Simulation summary

r2SCAN run on ScCuLa2O6 [P21/c] finished: calculated band gap = 1.42 eV
HSE06 run on Ag2PdI6 [P-31m] finished: calculated band gap = 0.60 eV
r2SCAN run on Mn3PN4 [I-42m] finished: calculated band gap = 0.00 eV
HSE06 run on Cu2RbCl3 [Cmc21] finished: calculated band gap = 2.84 eV
HSE06 run on TlScF4 [P4/mbm] finished: calculated band gap = 5.59 eV
r2SCAN+rVV10 run on Cu3BiI6 [P-31m] finished: calculated band gap = 1.53 eV
HSE06 run on WAu2Se4 [I-42m] finished: calculated band gap = 1.00 eV
r2SCAN run on Ta3LaO6 [Immm] finished: calculated band gap = 0.00 eV
DD-r2SCANH with spin-orbit coupling run on In2ZnBr4 [P42/mcm] finished: calculated band gap = 3.64 eV
r2SCAN+U run on Mn3Li5F12 [P-1] finished: calculated band gap = 0.66 eV
HSE06 run on inverse perovskite BaLiH3 finished: calculated band gap = 3.26 eV
HSE06 run on perovskite ZrCaS3 [Pnma] finished: calculated band gap = 2.02 eV
HSE06 run on ordered Cs0.5RbNa0.5WO4 [P-3m1] finished: calculated band gap = 6.50 eV
HSEsol run on ZnRbAs [P63/mmc] finished: calculated band gap = 1.00 eV
HSE06 run on Pb3Rb2O7 [C2/m] finished: calculated band gap = 1.41 eV
r2SCAN run on RhBiTe [P213] finished: calculated band gap = 0.25 eV